DFT results

We ran LDA on the (010) surface of orthorhombic Cd2ZnS2Te (Imm2) (8.4 Å thick) and found that its E_vac − E_CBM is 4.5 eV. When the (010) surface of monoclinic InAl4As3Sb2 (Cm) (6.3 Å thick) is calculated with HSE12, the E_vac − E_CBM is 4.7 eV.